Computed values

CrP4 (space group C2/c), no spin
functional: DFT (r2SCAN)
formation enthalpy: -0.3 eV per atom

VSbO4 (space group I41md)
functional: hybrid DFT (HSE06)
calculated energy gap: 1.7 eV

TaAsO4 (space group Pnna)
functional: DFT (r2SCAN)
high-frequency dielectric constant ε∞ (r2SCAN): 4.92

Pt5CdAs(112) surface (space group P4/mmm)
functional: DFT (r2SCAN)
surface energy: 1.3 J m-2

Sr3(AsO4)2(11-20) surface (space group R-3m)
functional: DFT (r2SCAN)
surface energy: 0.8 J m-2

In3SbTe2(103) surface (space group Immm)
functional: RPBE
surface energy: 0.1 J m-2

La2Rh3Ga9 (space group C2/c)
functional: DFT (r2SCAN)
net spin moment: 0.0 μ_B/atom

FePd2 (space group I4/mmm)
functional: DFT (r2SCAN)
mass per unit volume: 10.50 g/cc
E_hull (compound itself excluded from the hull): -8 meV/atom
cohesive energy (E_coh): 4.44 eV per atom
density of states at the Fermi level: 0.58 per eV per atom

BiScO4 (space group P2/c)
functional: DD-r2SCANH with spin-orbit coupling
DD-r²SCANH Eg(min. direct) − Eg(fundamental): 0.03 eV

chalcopyrite AgInS2 (space group I-42d), element: H
functional: HSE06+D3
mean hydrogen binding energy at interstitial sites: -0.27 eV
relative volume change on filling with hydrogen: 12.5 %
calculated Eg after H filling: 2.53 eV

Ag8In8Te15Cl (space group C2)
functional: HSEsol
net spin moment: 0.0 μ_B/atom

K2CuNbSe4 (space group Fddd)
functional: DFT (r2SCAN)
formation enthalpy: -1.1 eV per atom

Fe4CoAl2 (space group R-3m), (11-20) surface
functional: BEEF-vdW, on RPBE's structures
E_ads(H) from BEEF-vdW: -0.53 eV
E_ads(S) from BEEF-vdW: -2.28 eV
BEEF-vdW adsorption energy of H relative to that of S: 1.75 eV

Ba3Bi5 (space group Fdd2)
functional: DFT (r2SCAN)
calculated energy gap: 0.0 eV

MgRuSb (space group P4/nmm)
functional: DFT (r2SCAN)
mass per unit volume: 7.00 g/cc
E_hull (compound itself excluded from the hull): -29 meV/atom
cohesive energy (E_coh): 3.88 eV per atom
density of states at the Fermi level: 0.61 per eV per atom

SrCoGe2O6 (space group C2/c)
functional: hybrid DFT (HSE06)
calculated Eg (direct): 3.60 eV
mass per unit volume: 5.09 g/cc
E_hull (compound itself excluded from the hull): 0 meV/atom

RbBaVS4 (space group P2_1/m)
functional: r2SCAN+rVV10
mass per unit volume: 3.39 g/cc
E_hull (compound itself excluded from the hull): -16 meV/atom
cohesive energy (E_coh): 4.53 eV per atom

AgInSnS4 (space group Imma)
functional: DFT (r2SCAN)
G-modulus: 24 GPa
Young's modulus: 65 GPa

CoAl2 (space group Fm-3m)
functional: DFT (r2SCAN)
mass per unit volume: 4.25 g/cc
E_hull (compound itself excluded from the hull): 253 meV/atom
cohesive energy (E_coh): 4.15 eV per atom
density of states at the Fermi level: 0.62 per eV per atom

Zr3Ge2(310) surface (space group P4/mbm)
functional: DFT (r2SCAN)
vacuum work function: 3.8 eV

PbBiFeTiO6 (space group Imm2)
functional: r2SCAN+U
mean atomic volume: 13 Å3/atom

AgCdInS3(110) surface (space group I-42d)
functional: r2SCAN+rVV10
surface energy: 0.6 J m-2

Rh4SiAs3(101) surface (space group Pm)
functional: DFT (r2SCAN)
surface energy: 1.3 J m-2

Hf4TaN4 (space group I4/m), (001) surface
functional: the study of adsorption in BEEF-vdW (on RPBE's structures)
BEEF-vdW ensemble uncertainty in the H adsorption energy: 0.10 eV